Computed values

With HSE06, we obtain for Ca5Ir3S9O3 (#189) (remark: doubtful: the cell and its end members may not have kept one structure) an E_mix (ref. Ca5Ir3O12 and Ca5Ir3S12, both P-62m) of 159.9 meV per atom.